DFT results

an adlayer of acac on Al/Cu-terminated η2-CuAl(001) (axes b < c < a) (1.48 nm² cell, acac: acetylacetonate) was studied in optB88-vdW//rev-vdW-DF2 (remark: not checked against measurements), where its Ē_f per adsorbate (θ = 0.7 nm⁻², zero of energy: CH4(g), H2O(g), H2(g)) equals 2.62 eV, its Ē_f per adsorbate (θ = 1.4 nm⁻², zero of energy: CH4(g), H2O(g), H2(g)) equals 2.60 eV, its Ē_f per adsorbate (θ = 2.0 nm⁻², zero of energy: CH4(g), H2O(g), H2(g)) equals 2.61 eV, its Ē_f per adsorbate (θ = 2.7 nm⁻², zero of energy: CH4(g), H2O(g), H2(g)) equals 2.61 eV, its Ē_f per adsorbate (θ = 3.4 nm⁻², zero of energy: CH4(g), H2O(g), H2(g)) equals 2.79 eV and its Ē_f per adsorbate (θ = 4.1 nm⁻², zero of energy: CH4(g), H2O(g), H2(g)) equals 3.19 eV.
C2H5/Ni2Al3(10-11) adlayer system with Al termination (1.21 nm² cell) was studied in RPBE//rev-vdW-DF2 (remark: not checked against measurements; a forced packing, past saturation), where its E_f per adsorbate at 9.1 nm⁻² (average, referenced to CH4(g) and H2(g)) equals 2.39 eV and its E_f per adsorbate at 9.9 nm⁻² (average, referenced to CH4(g) and H2(g)) equals 2.69 eV.
an adlayer of atomic P on Rh(100) (1.16 nm² cell) was studied in rev-vdW-DF2 (remark: a forced packing, past saturation), where its E_f per adsorbate at 14.6 nm⁻² (average, referenced to PH3(g) and H2(g)) equals -1.38 eV and its E_f per adsorbate at 16.3 nm⁻² (average, referenced to PH3(g) and H2(g)) equals -1.15 eV.
O* adlayer on Al/Cu-terminated θ-CuAl2(101) (1.41 nm² cell) was studied in optB88-vdW//rev-vdW-DF2 (remark: not checked against measurements; the surface itself rearranges; lies above a mixture of thinner and denser layers in rev-vdW-DF2), where its adsorbate formation energy averaged over the layer, 6.4 nm⁻², with the chemical potential set by O2(g) equals -4.24 eV, its adsorbate formation energy averaged over the layer, 8.5 nm⁻², with the chemical potential set by O2(g) equals -4.41 eV and its adsorbate formation energy averaged over the layer, 10.7 nm⁻², with the chemical potential set by O2(g) equals -4.42 eV.
Within RPBE//rev-vdW-DF2, an adlayer of ZrCp on Al-terminated D023-ZrAl3(110) (2.45 nm² cell) (remark: not checked against measurements) is found to have an average formation energy per adsorbate at a coverage of 3.7 nm⁻², relative to bulk Zr and gas-phase CH4 and H2 of 5.30 eV and an average formation energy per adsorbate at a coverage of 4.1 nm⁻², relative to bulk Zr and gas-phase CH4 and H2 of 5.59 eV.
Within rev-vdW-DF2, Al(CH3) on RuAl(110) with mixed Al/Ru termination (1.01 nm² cell) (remark: not checked against measurements; lies above a mixture of thinner and denser layers in rev-vdW-DF2) is found to have an average formation energy per adsorbate at a coverage of 2.0 nm⁻², relative to bulk Al and gas-phase CH4 and H2 of -1.11 eV, an average formation energy per adsorbate at a coverage of 3.9 nm⁻², relative to bulk Al and gas-phase CH4 and H2 of -1.18 eV and an average formation energy per adsorbate at a coverage of 5.9 nm⁻², relative to bulk Al and gas-phase CH4 and H2 of -1.24 eV.